{"compound": "Al14Co3Fe4", "space_group": "P4/mnc", "method": "DFT-r2SCAN", "volume [A^3/atom]": 13.7}
{"compound": "AlGaZnAs2Se", "space_group": "P3m1", "system": "bands: hse06, direction: fastest, kelvin: 300, field: 100, length: 50", "method": "ensemble Monte Carlo (on r²SCAN's valleys corrected by HSE06)", "average electron velocity over the first 50 nm at 100 kV/cm [10⁷ cm/s]": 4.30, "electron drift mobility in the field direction from Monte Carlo simulation [cm² V⁻¹ s⁻¹]": 2800}